DFT results

the study of adsorption in BEEF-vdW (on RPBE's structures) run on Pt4Ag3Au5 (Cm), (001) surface finished: BEEF-vdW uncertainty in the adsorption energy of OH = 0.18 eV, BEEF-vdW uncertainty in the adsorption energy of OOH = 0.31 eV, BEEF-vdW error estimate for the adsorption energy of OH relative to that of OOH = 0.19 eV
the study of adsorption in BEEF-vdW (on RPBE's structures) run on PdSbO4 (P2_12_12), (011) surface plane finished: BEEF-vdW uncertainty in the adsorption energy of OH = 0.14 eV, BEEF-vdW uncertainty in the adsorption energy of OOH = 0.31 eV, BEEF-vdW error estimate for the adsorption energy of OH relative to that of OOH = 0.21 eV
the study of adsorption in BEEF-vdW (on RPBE's structures) run on Cu4Si (I4/m), (121) surface plane finished: BEEF-vdW uncertainty in the adsorption energy of OH = 0.33 eV, BEEF-vdW ensemble spread of the Cl* binding energy = 0.15 eV, σ_BEEF-vdW(ΔE_ads(Cl) − ΔE_ads(OH)) = 0.33 eV